DFT results

With spin-polarised G0W0 from r²SCAN, we obtain for tetragonal perovskite VPbO<sub>3</sub> (start: r²SCAN) a G0W0 quasiparticle energy of the lowest unoccupied d level measured from E<sub>C</sub> (r2SCAN start) of 0.00 eV.
Calculations on barium iron fluoride (BaFeF<sub>4</sub>) (space group #36) (start: r²SCAN) with spin-polarised G0W0 from r²SCAN yield a G0W0 quasiparticle energy of the lowest unoccupied d level measured from E<sub>C</sub> (r2SCAN start) of 0.09 eV.
With spin-polarised G0W0 from r²SCAN, we obtain for barium strontium iron oxide (BaSrFe<sub>4</sub>O<sub>8</sub>) (space group #162) (start: r²SCAN) a G0W0 quasiparticle energy of the lowest unoccupied d level measured from E<sub>C</sub> (r2SCAN start) of 0.00 eV.